{"formula": "α-cristobalite SiO2(101) with 4.9 single silanols per nm²", "case": "band of the wag of NH2 bonded to Mo (one mode per cell) at the reacting site after the step O-MoOCl3* + NH3 → O-MoOCl2(NH2)* + HCl (earlier: MoOCl4 binds at O-H and loses Cl as HCl), 1.6 nm² cell", "xc": "DFT-PBEsol", "remark": "not checked against measurements; the product may have lower forms; rough, from few k-points", "sum of the two in-plane components of the infrared intensity per cell [km/mol]": 100}